Simulation summary

Q: What does r²SCAN with a full core hole give for an O atom (neighbours Ga at 1.84 Å (which has 4 O), Zn at 1.98 Å (4 O), In at 2.11 Å (5 O); 3.14 Å from the defect) at an O vacancy (charge +2; the missing O was bonded to 2 In and 1 Ga; nearest metals In at 2.2 Å, Ga at 2.3 Å, Zn at 2.8 Å and In at 3.3 Å) in low-density amorphous InGaZnO4 (4.75 g/cm³) (spectral broadening 1 eV, measured ZnO peak used as the energy calibration standard) (remark: such values missed their lab check; a learned potential made the glass; includes a lasting rearrangement of the glass)?
A: The onset of the O K-edge absorption (where the cross-section reaches 0.25 Mb) is 531.83 eV, the centroid of the O K-edge absorption (over 528 to 548 eV) is 538.28 eV, the peak energy of the O K-edge absorption (1st of 3 peaks) is 533.6 eV, the peak energy of the O K-edge absorption (2nd of 3 peaks) is 535.7 eV and the peak energy of the O K-edge absorption (3rd of 3 peaks) is 538.6 eV.